At the r2SCAN+rVV10 level, the reaction Si-N + H2O → Si-OH + H-N of one molecule with one Si-N bond in amorphous silicon nitride with excess silicon and 13 at.% incorporated H (SiN:H, simulated as Si$_{52}$N$_{56}$H$_{16}$) (at one 1.73 Å bond picked as typical, with the attacked Si bonded to 1 H, 2 N and 1 Si, and the leaving N to 3 Si at angles of 108° and 127° to the bond, in the product) (remark: the glass is a bond-switching model; the attacked bond doesn't fully break) shows a partial charge of the attacked silicon from Bader analysis of 2.64 e, a QTAIM charge of the leaving N atom of -1.95 e, a Bader charge q of the O from the incoming molecule of -1.43 e and a transferred-H Bader charge of 0.40 e.